PBE gives Pd₂Si (Fm3̄m, no. 225) a heat of formation of -0.60 eV/atom. In the lab, Pd2Si (P-62m) shows a formation enthalpy of -240 kJ/mol (298 K).
AM05 predicts that tetragonal BaTiO₃ (remark: doubtful: it includes the strain energy of another functional's geometry) has a heat of formation of -3.10 eV/atom. When BaTiO3 (P4mm) is measured, the formation enthalpy is -1659.8 kJ/mol (298 K).